formula  symmetry  theory  mean plasma frequency [eV]
Nd$_{2}$SbTe$_{3}$  P$\bar{4}$m2, No. 115  r2SCAN+rVV10, from the Fermi surface  4.80
ZrTi$_{6}$Nb  R3m, No. 160  r2SCAN, from the Fermi surface  3.10
Ba$_{2}$Ga$_{2}$Se  R$\bar{3}$m, No. 166  r2SCAN+rVV10, from the Fermi surface  2.08
CaTc$_{4}$P$_{2}$  Cmmm, No. 65  r2SCAN, from the Fermi surface  3.61
B2 ScCd  -  r2SCAN, from the Fermi surface  4.41
V$_{4}$AlC$_{3}$ MAX phase  -  r2SCAN, from the Fermi surface  2.52
Lu$_{2}$ZrSb$_{2}$  Pnma, No. 62  r2SCAN+rVV10, from the Fermi surface  2.32
Ca2Tl2N  P-3m1  r2SCAN+rVV10, from the Fermi surface  3.30
Lu$_{8}$Te  P$\bar{6}$2m, No. 189  r2SCAN+rVV10, from the Fermi surface  2.71
Sc$_{3}$Ru$_{3}$GeAs$_{2}$  P$\bar{6}$2m, No. 189  r2SCAN, from the Fermi surface  3.69
Ca2Hg2Po  P-3m1  r2SCAN, from the Fermi surface  2.75
Lu$_{3}$Ni$_{3}$Pb$_{2}$  Cmcm, No. 63  r2SCAN+rVV10, from the Fermi surface  4.06
LuTe5  P4/nmm  r2SCAN+rVV10, from the Fermi surface  6.95
CsZnGa$_{6}$  R$\bar{3}$m, No. 166  r2SCAN, from the Fermi surface  2.84
Cs$_{3}$Tl$_{5}$  C2/c, No. 15  r2SCAN+rVV10, from the Fermi surface  1.23
TlBa$_{2}$CaCu$_{2}$O$_{7}$  P4/mmm, No. 123  r2SCAN+rVV10, from the Fermi surface  2.42